Computed values

formula, symmetry, functional, density of states at the Fermi level [per eV per atom]
BaPdAs, P-6m2, r²SCAN+rVV10, 0.49
orthorhombic NiPt6Ge, #69, r²SCAN, 0.75
rhombohedral Mg2Pd4SnBi, #166, r²SCAN, 0.33
orthorhombic Zr2Mn2Sn, #65, r²SCAN, 0.74
orthorhombic ZrCu6In6, #71, r²SCAN, 0.24
orthorhombic Ag14AuIn, #38, r²SCAN, 0.25
tetragonal Y4ZnIn3, #123, r²SCAN, 0.49
Y2TaIr4Ge3, P-4m2, r²SCAN, 0.55
trigonal Y2IrPd3In2, #156, r²SCAN, 0.53
cubic TcTeS, #216, r²SCAN, 0.028
La2Ni4GeP3, P4mm, r²SCAN, 0.46
BaMg2PtAl, P4/mmm, r²SCAN, 0.22
tetragonal La2Pd4Sb3P, #115, r²SCAN, 0.33
orthorhombic Sr3MgMn2O7, #25, r²SCAN+U, 0.053
tetragonal FePd5Zn4, #123, r²SCAN, 0.31
rhombohedral LaHfN2, #166, r²SCAN, 0.27
Sc2MgAu, P4/mmm, r²SCAN, 0.77
cubic Zr4Ir7Si6, #229, r²SCAN, 0.21
Sm2Cr2C3, C2/m, r²SCAN, 0.49
tetragonal Ni5RuPt4, #123, r²SCAN, 0.95
orthorhombic ZrSb2, #58, r²SCAN, 0.17
orthorhombic Cu2Ga, #62, r²SCAN, 0.24
Y2InSe, Cmcm, r²SCAN+rVV10, 0.44
hexagonal ScFe3B2, #191, r²SCAN, 0.41